Simulation summary

delafossite-type NbCuN₂, n-type conduction | HSE06 with spin–orbit coupling | Seebeck coefficient at 600 K (doping 1e+18 per cm³) -609 μV/K | Seebeck coefficient at 600 K (doping 1e+19 per cm³) -412 μV/K | Seebeck coefficient at 600 K (doping 1e+20 per cm³) -226 μV/K | Seebeck coefficient at 600 K (doping 1e+21 per cm³) -95 μV/K
Zn₂OS [I4̄2d, No. 122], n-type conduction | HSE06 with spin–orbit coupling | Seebeck coefficient at 600 K (doping 1e+18 per cm³) -383 μV/K | Seebeck coefficient at 600 K (doping 1e+19 per cm³) -195 μV/K | Seebeck coefficient at 600 K (doping 1e+20 per cm³) -62 μV/K